At the LDA level, ZrCu4S4 (space group I-42m) shows a volume per atom of 17.3 Å³ per atom.
According to HSE06, AlB4P5 (space group R3m) has a volume per atom of 13.1 Å³ per atom.